GGA-PBE run on ordered LiTa₀.₅Nb₀.₅O₃ in R3̄ finished: crystallographic density Dx = 5.875 g cm⁻³, nearest-neighbor distance averaged over all atoms = 1.998 angstrom, unit-cell parameter a = 5.208 angstrom, cell length c = 13.85 angstrom, mean bond length at the Nb site for 6-fold coordination = 1.996 angstrom, mean bond length at the Ta site for 6-fold coordination = 1.999 angstrom
PET-OMat-S+D3(BJ) (machine-learned potential) run on ordered HfSe₁.₅S₀.₅ in Cm finished: wavenumber of the lowest-lying optical phonon at the Brillouin zone centre (negative if imaginary) = 57.75 1/cm
LDA run on Ta₃WGe₄Si₄ in Cm (remark: doubtful: it includes the strain energy of another functional's geometry) finished: ΔE_mix vs. Cm WGeSi and Cm TaGeSi = -14.12 meV/atom
vdW-DF run on Sc5AlN6 in C2/m, Mn substituting for Sc (site 1 of 3), 1 in 15 (remark: doubtful: the moment doesn't fit the electron count, so bands are partly filled on this k-mesh) finished: net spin magnetic moment per cell = 2.303 Bohr magnetons, maximum site-projected spin moment = 2.342 Bohr magnetons